Computed values

We ran r²SCAN on Na at the Mg position in ZnMgO₂ (Pmc2₁) (atomically ordered alloy) and found that its nearest-neighbour Na–O distance, charge state 0 is 2.14 Å, its off-center displacement of Na (charge state 0) is 0.04 Å, its nearest-neighbour Na–O distance, charge state -1 is 2.17 Å and its off-center displacement of Na (charge state -1) is 0.01 Å.